Crystal, Symmetry, System, Method, Remark, Result
ordered Sn₀.₁₂₅Si₀.₈₇₅C, "R3m, no. 160", (0001) plane strained biaxially by +2%, r²SCAN, -, calculated band gap Eg 1.28 eV
body-centered tetragonal indium, -, "uniaxial strain ∥ [001]: +3%, transverse dimensions constant", r²SCAN, -, average nearest-neighbour interatomic distance 3.242 Å; minimum first-shell distance around In 3.242 Å; distance from In to its farthest first-shell neighbor 3.452 Å
AsB₄NP₂, "P3m1, no. 156", 7.5 GPa, r²SCAN, -, unit cell dimension a 3.071 Å; cell parameter along the c axis 10.16 Å; mass density 3.884 g/cm3; average nearest-neighbour interatomic distance 1.815 Å
Ge₃IrSr, "I4mm, no. 107", uniaxial [110] strain of +1.5%, GGA-PBEsol, -, calculated band gap Eg 0.00 eV
Mn₇Pt, "P4/mmm, no. 123", -, SevenNet-0 (machine-learned potential), not the ground state, arithmetic mean of the Voigt and Reuss shear moduli 47.29 GPa; polycrystalline Young's modulus (Hill) 130.1 GPa; elastic modulus C11 211.3 GPa; elastic modulus C12 169.7 GPa; elastic modulus C13 165.2 GPa; elastic modulus C33 170.8 GPa
La6Sn3O2, I4/mmm, "+2.4% biaxial strain in the (001) plane, other dimensions held", GGA-PBEsol, -, "near-Fermi-level density of states (DOS, window half-width ≈ 0.4 eV) 0.590 states/eV per atom; energy difference ΔE with respect to the unstrained lattice 14.02 meV atom⁻¹; mean biaxial stress (tension positive) 3.200 GPa"
S₃Se₂TeTi₃, "P3m1, no. 156", fixed Mo₃S₃Se₂Te cell, HSEsol, -, calculated band gap Eg 0.00 eV
copper cadmium germanium sulfide (Cu₂CdGeS₄), "Ama2, no. 40", -, MGGAC, -, "near-Fermi-level density of states (DOS, window half-width ≈ 0.4 eV) 0.376 states/eV per atom"